DFT results

Formula, Space group, Case, Functional, Remark, Result
titanium aluminide (TiAl), "P4/mmm, tetragonal", "L10, [001] uniaxial tension superposed on 2 GPa hydrostatic tension, other stresses relaxed, stress and strain zeroed at the hydrostatic state", DFT (r2SCAN), past the first instability in r2SCAN, lateral strain in the [100] direction at 5% elongation -1.4 %; lateral strain in the [100] direction at 7.5% elongation -2.1 %; lateral strain in the [100] direction at 10% elongation -2.7 %; lateral strain in the [100] direction at 12.5% elongation -3.2 %; lateral strain in the [100] direction at 15% elongation -3.7 %; lateral strain in the [100] direction at 17.5% elongation -4.0 %
ruthenium metal (Ru), "P6_3/mmc, hexagonal", "ordered alloy with Be substituting for 1 of 16 Ru atoms, electrically neutral P-6m2 cell of Ru15Be, tensile test along [0001], fully relaxed apart from the imposed strain", DFT (r2SCAN), "run without spin, though a magnetic state lies lower at the highest stress", transverse strain ε_⊥ orthogonal to [2-1-10] and the load under an applied tensile strain of 1% -0.3 %; transverse strain ε_⊥ orthogonal to [2-1-10] and the load under an applied tensile strain of 2.5% -0.6 %; transverse strain ε_⊥ orthogonal to [2-1-10] and the load under an applied tensile strain of 5% -1.1 %; transverse strain ε_⊥ orthogonal to [2-1-10] and the load under an applied tensile strain of 7.5% -1.5 %; transverse strain ε_⊥ orthogonal to [2-1-10] and the load under an applied tensile strain of 10% -2.0 %; transverse strain ε_⊥ orthogonal to [2-1-10] and the load under an applied tensile strain of 12.5% -2.5 %
indium(III) arsenide (InAs), "F-43m, cubic", "stretched along [210], otherwise unconstrained", DFT (r2SCAN), -, lateral strain in the [001] direction at 1% elongation -0.4 %; lateral strain in the [001] direction at 2.5% elongation -1.2 %; lateral strain in the [001] direction at 5% elongation -2.3 %; lateral strain in the [001] direction at 7.5% elongation -3.6 %; lateral strain in the [001] direction at 10% elongation -4.9 %; lateral strain in the [001] direction at 12.5% elongation -6.3 %
quicklime (CaO), "Fm-3m, cubic", "stretched along [110], otherwise unconstrained", DFT (r2SCAN), -, transverse strain ε_⊥ orthogonal to [001] and the load under an applied tensile strain of 1% -0.2 %; transverse strain ε_⊥ orthogonal to [001] and the load under an applied tensile strain of 2.5% -0.5 %; transverse strain ε_⊥ orthogonal to [001] and the load under an applied tensile strain of 5% -1.0 %; transverse strain ε_⊥ orthogonal to [001] and the load under an applied tensile strain of 7.5% -1.3 %; transverse strain ε_⊥ orthogonal to [001] and the load under an applied tensile strain of 10% -1.4 %; transverse strain ε_⊥ orthogonal to [001] and the load under an applied tensile strain of 12.5% -1.5 %